Calculated properties

formula  space group  functional  remark  mixing energy relative to In3AsP2 and Ga3AsP2 in the P4mm structure [meV atom⁻¹]
InGa2AsP2  P4mm  DFT-r2SCAN  doubtful: it includes the strain energy of another functional's geometry  23.60